A Zn atom (bonded to 4 O; 3.77 Å from the defect) at interstitial H (charge -1; as H on metal; nearest metals Ga at 1.6 Å, Zn at 2.0 Å, Ga at 2.6 Å, Zn at 3.1 Å and In at 3.2 Å) in low-density amorphous InGaZnO₄ (5.53 g/cm³) was studied in r2SCAN (remark: not checked against measurements; a learned potential made the glass; usually not the lowest form at this charge; without the cell's charged background, about 0.2 eV higher per unit of positive charge; with the core hole its sign may differ), where its initial-state Zn 1s core-level shift (CLS) from the mean Zn binding energy in the defect-free film equals -0.49 eV and its defect-induced initial-state shift in the Zn 1s binding energy of the same atom equals -0.32 eV.
Within PBEsol ΔSCF on r2SCAN+rVV10 geometries, an F atom (in ClF; bonded to Cl) of reacted ClF3 (split into ClFO (with O from the slab, with no bond to the surface) and 2 × F (on Si)) on dehydrated amorphous SiO₂ surface exposing strained silicon atoms and bearing 1.4 free OH groups per square nanometer (coverage 0.69 per nm²) (remark: its lab check passed, but had no case like this; one small patch, and a learned potential made the glass; the surface is metastable, as it has a lower form; other products may be lower; less sure, as electrons probably drifted into a level that the hole pulls down) is found to have an E_B(F 1s) (adsorbate-free surface E_vac = 0, calibrated to one experimental line) of 692.58 eV.